Computed values

amorphous oxide with a metal composition of In:Ga:Zn = 3:2:1, O atom (of a hydroxyl; neighbours Ga at 1.86 Å (which has 4 O), In at 2.19 Å (6 O); H at 0.995 Å; 1.0 Å from the defect) at interstitial H (charge +1; as a hydroxyl; nearest metals Ga at 2.5 Å, In at 2.7 Å, Zn at 2.8 Å, Ga at 3.1 Å and In at 3.1 Å); r²SCAN (remark: not checked against measurements; a learned potential made the glass; includes a lasting rearrangement of the glass; without the cell's charged background, about 0.2 eV higher per unit of positive charge; with the core hole its sign may differ); initial-state O 1s binding-energy shift (relative to its element's mean in the defect-free film): 1.32 eV; initial-state O 1s binding-energy shift (relative to the same atom without the defect): 1.28 eV
amorphous oxide with a metal composition of In:Ga:Zn = 1:2:1, O atom (bonded to 1 In, 1 Ga and 1 Zn; 3.94 Å from the defect) at interstitial H (charge -1; as a hydroxyl; nearest metals In at 2.6 Å, In at 2.6 Å, Ga at 2.7 Å, Ga at 2.8 Å and Ga at 3.0 Å); r²SCAN (remark: not checked against measurements; a learned potential made the glass; metals trap two of the electrons, and in HSE06 such forms are almost never as stable as charge +1; includes a lasting rearrangement of the glass; without the cell's charged background, about 0.2 eV higher per unit of positive charge; with the core hole its sign may differ); initial-state O 1s binding-energy shift (relative to its element's mean in the defect-free film): -0.52 eV; initial-state O 1s binding-energy shift (relative to the same atom without the defect): 0.17 eV